Simulation summary

Q: What does r²SCAN give for HfMo2C3 (space group P-3m1)?
A: The V/N is 11.0 A^3/atom.

Task: estimate the PET-OMAD-S (machine-learned potential) result for tetragonal AlInZr2 (space group P4/mmm).
Answer: V/N 20.0 A^3/atom